First-principles data

## B4 Ce1 Ni1 in No. 139, neutral Ce monovacancy (20-fold site), 24-atom cell, from the pure elements
hybrid DFT (HSE06) results
remark: doubtful: it includes the strain energy of another functional's geometry
defect formation energy: 6.45 eV

## Ga3 In2 P1 Sb4 in No. 8, neutral Ga monovacancy (next to 3 P and 1 Sb), 30-atom cell, from the pure elements
SCAN+rVV10 results
remark: doubtful: it includes the strain energy of another functional's geometry
defect formation energy: 2.38 eV

## Ir1 Mg1 Ru1 Ta1 (110) surface in No. 216, 6.6 Å film
hybrid DFT (HSE06) results
calculated bandgap: 0.00 eV

## Hf2PbC MAX phase
DFT (r2SCAN) results
density of electronic states g(E) within roughly 0.4 eV on either side of the Fermi level: 0.361 states/eV per atom

## Bi5 S1 Sb1 Te8 in No. 8
MACE-MPA-0+D3(BJ) (machine-learned potential) results
bulk modulus B0: 38 GPa

## alpha-GaN, Rh substitutional on Ga, 1 in 18
DFT-PBEsol results
total spin magnetic moment of the cell: 2 μ_B
largest atomic spin magnetic moment: 0.957 μ_B

## Al4 Mo1 Nb1 Ni2 in No. 115, neutral Al monovacancy (next to 4 Al, 4 Nb and 4 Ni), 32-atom cell, from the pure elements
DFT (r2SCAN) results
defect formation energy: 2.11 eV

## Au1 In2 Ti1 in No. 123, neutral In-on-Au antisite, 32-atom cell, from the pure elements
hybrid DFT (HSE06) results
remark: doubtful: it includes the strain energy of another functional's geometry
defect formation energy: 0.50 eV